First-principles data

1. monoclinic Ag1 Lu1 S2 [C2]: DFT (PBEsol) lowest optical-branch frequency at the BZ center (negative for an imaginary mode) 46.59 cm⁻¹, one-third of the trace of the high-frequency dielectric tensor 8.351, lattice thermal conductivity at room temperature, averaged over x, y and z 1.452 W/mK, isotopically pure lattice thermal conductivity κ<sub>pure</sub> at room temperature, averaged over x, y and z 1.454 W/mK, long-wavelength index of refraction (isotropic average) 2.890
2. CaZnGa3 [I-4m2]: DFT-LDA lowest optical-branch frequency at the BZ center (negative for an imaginary mode) 56.61 cm⁻¹
3. tetragonal Al1 Bi1 O2 S1 [P4mm]: r2SCAN meta-GGA lowest optical-branch frequency at the BZ center (negative for an imaginary mode) 127.7 cm⁻¹, one-third of the trace of the high-frequency dielectric tensor 6.229, long-wavelength index of refraction (isotropic average) 2.496, optical anisotropy Δn (n<sub>e</sub> − n<sub>o</sub>) -0.387
4. trigonal Cd1 Mg1 O3 Zn1 [P3m1]: MACE-MPA-0 (machine-learned potential) lowest optical-branch frequency at the BZ center (negative for an imaginary mode) 53.57 cm⁻¹
5. 3R beta-CuCNS [R3m]: r2SCAN meta-GGA lowest optical-branch frequency at the BZ center (negative for an imaginary mode) 119.2 cm⁻¹, one-third of the trace of the high-frequency dielectric tensor 4.596, long-wavelength index of refraction (isotropic average) 2.144, optical anisotropy Δn (n<sub>e</sub> − n<sub>o</sub>) 0.556
6. orthorhombic Al1 As3 In4 Sb2 [Imm2]: r2SCAN meta-GGA lowest optical-branch frequency at the BZ center (negative for an imaginary mode) 36.21 cm⁻¹
7. rhombohedral C1 Ga1 N1 Zr1 [R3m]: DFT (PBEsol) lowest optical-branch frequency at the BZ center (negative for an imaginary mode) 96.60 cm⁻¹
8. ilmenite ZnSnO<sub>3</sub>, +3.6% axial strain in the [0001] direction: WC lowest optical-branch frequency at the BZ center (negative for an imaginary mode) 107.1 cm⁻¹
9. cubic ordered Hf<sub>0.75</sub>Zr<sub>0.25</sub>O<sub>2</sub> [P-43m]: PET-OMat-S (machine-learned potential) lowest optical-branch frequency at the BZ center (negative for an imaginary mode) -132.0 cm⁻¹
10. rhombohedral Br2 Ca1 [R-3m]: r²SCAN+D3(BJ) lowest optical-branch frequency at the BZ center (negative for an imaginary mode) 101.5 cm⁻¹, lattice thermal conductivity at room temperature, averaged over x, y and z 2.985 W/mK, phonon thermal conductivity perpendicular to the c-axis at room temperature 4.002 W/mK, isotopically pure lattice thermal conductivity κ<sub>pure</sub> at room temperature, averaged over x, y and z 3.008 W/mK
11. monoclinic As2 Mo1 [C2/m], strained +6.75% in shear between [001] and [010]: PET-MAD-S 1.6 (machine-learned potential) lowest optical-branch frequency at the BZ center (negative for an imaginary mode) 127.1 cm⁻¹
12. Y2Ga2Al3As7 [R3m]: PET-MAD-S 1.6 (machine-learned potential) lowest optical-branch frequency at the BZ center (negative for an imaginary mode) -34.12 cm⁻¹
13. Tl2H2I3Br [Fmm2], -1% biaxial strain in the (001) plane: HSE06 hybrid DFT lowest optical-branch frequency at the BZ center (negative for an imaginary mode) 16.74 cm⁻¹
14. rhombohedral Bi2 Ca1 Hf1 O6 [R3], (0001) plane strained biaxially by -3.6%, remaining dimensions unchanged: DFT (PBEsol) lowest optical-branch frequency at the BZ center (negative for an imaginary mode) 99.85 cm⁻¹
15. tetragonal Hg4 Po2 S1 Se1 [I-4]: DFT (PBEsol) lowest optical-branch frequency at the BZ center (negative for an imaginary mode) 12.68 cm⁻¹
16. rhombohedral Al3 Ni1 Ti2 [R-3m]: r2SCAN meta-GGA lowest optical-branch frequency at the BZ center (negative for an imaginary mode) 124.9 cm⁻¹